{"compound": "monoclinic Pb2CdSn3S6", "space_group": "C2/m, #12", "method": "LDA", "remark": "doubtful: the gap is so narrow that the bands may be inverted", "CBM effective mass [m_0]": 0.15}